Calculations on Ir1 Mg1 Rh1 V1 (P4mm) with DFT-r2SCAN yield a shear modulus of 81.3 GPa, a Young's modulus E of 211 GPa, a Poisson coefficient of 0.30, a D_calc of 10.7 g/cm3, a bulk modulus of 169 GPa and a universal anisotropy index A^U of 1.4. With r2SCAN+rVV10, we obtain for Ca3 Sn1 Te4 (Cmmm) a Sn 5s electron count per atom (filled states) of 1.9, a VBM-referenced center of mass of the occupied Sn 5s partial DOS of -5.37 eV, a Sn 5p electron count per atom (filled states) of 1.8, a Te 5s electron count per atom (filled states) of 1.8, a VBM-referenced center of mass of the occupied Te 5s partial DOS of -10.46 eV and a Te 5p electron count per atom (filled states) of 5.1. Calculations on Ga3 Ru1 Si2 Y3 (P-62m) with DFT-r2SCAN yield an EFG tensor eigenvalue Vzz for Ga of -11.3 ×10²¹ V/m², a η of the EFG at Ga of 0.27, a Ga quadrupolar coupling magnitude of 46.9 MHz, a highest Ga NQR frequency of 23.7 MHz, an EFG tensor eigenvalue Vzz for Si of -3.69 ×10²¹ V/m² and a η of the EFG at Si of 0.00. Calculations on Hf1 S3 Sr1 (C2/m) with r2SCAN+rVV10 yield a Hf quadrupolar coupling magnitude of 300 MHz and a highest Hf NQR frequency of 59.8 MHz. Calculations on Cd1 Ni1 O4 Sn1 (Imma) with DFT-HSE06 yield a largest unsigned sphere-projected magnetic moment among nickel sites of 1.72 μ_B. Calculations on Cs2NpS2Cl2 (I4/mmm) with r2SCAN+rVV10 shifted to the HSE06 gap yield a real part of the refractive index at 589 nm with the electric field perpendicular to c of 2.13 and a RI at 589 nm (along c) of 1.89. Calculations on stannite Ag2CdGeSe4 (I-42m) with r2SCAN+rVV10 yield an elastic constant C11 of 64.7 GPa, an elastic constant C12 of 50.1 GPa, an elastic constant C13 of 49.8 GPa, an elastic constant C33 of 69.8 GPa, an elastic constant C44 of 13.6 GPa and an elastic constant C66 of 20.7 GPa. Calculations on Rh2 Sc1 Si1 (Cmcm) with DFT-r2SCAN (remark: metallic, and in good metals electrons carry most of the heat) yield a ratio of bulk modulus to shear modulus of 2.32, a longitudinal elastic wave velocity (vl) of 6.03 km s⁻¹, a transverse elastic wave velocity vt of 3.15 km s⁻¹, an average speed of sound of 3.53 km s⁻¹, a Debye characteristic temperature of 427 K and a κ_min of 1.1 W/(m K). With DFT-r2SCAN, we obtain for HfNiIr (P63/mmc) a DOS at the Fermi level of 0.54 per eV per atom. With DFT-HSE06, we obtain for SrCaMgSbAs (Cmc21) a theoretical smallest direct band-gap energy Eg,dir of 1.67 eV, a theoretical band-gap energy (incl. SOC) of 1.41 eV and a theoretical Eg^dir (with SOC) of 1.55 eV. Calculations on Cd3 Cl2 O6 Se2 (C2/m) with r2SCAN shifted to the HSE06 gap yield an absorption threshold for vertical transitions at α = 1 μm⁻¹ of 4.59 eV, a theoretical excess of the optical onset over the energy gap of 0.17 eV, an absorption threshold for vertical transitions at α = 10 μm⁻¹ of 5.36 eV, a direct absorption coefficient at 589 nm of 0.00 per μm and an ideal PCE at 0.5 μm absorber thickness (direct transitions only) of 0.0 %. Calculations on Cd1 Na4 O6 Te1 (C2) with r2SCAN shifted to the HSE06 gap yield a RI (λ = 589 nm, ⊥ ab plane) of 1.77, a refractive index for 589 nm light polarised parallel to the b-axis of 1.80 and a real part of the refractive index for E ∥ a at 589 nm of 1.80. With r2SCAN+U shifted to the HSE06 gap, we obtain for Am1 Mn1 O6 Sb1 (P-31c) a real part of the refractive index at 589 nm with the electric field perpendicular to c of 2.48 and a RI at 589 nm (along c) of 2.53. Calculations on fluorite EuF2 with DFT-HSE06 yield a theoretical bandgap energy of 2.5 eV. With DFT-r2SCAN, we obtain for Cu2 Ni4 Sc1 (I4/mmm) a Ni quadrupolar coupling magnitude of 15.3 MHz, a highest Ni NQR frequency of 7.74 MHz, an EFG tensor eigenvalue Vzz for Cu of -0.74 ×10²¹ V/m², a η of the EFG at Cu of 0.00, a Cu quadrupolar coupling magnitude of 3.91 MHz and a highest Cu NQR frequency of 1.96 MHz. Calculations on Al12 Ni7 Y2 (P-6) with DFT-r2SCAN yield a real part of the dielectric function at 633 nm of 1.1 and an Im(ε) at 633 nm of 19.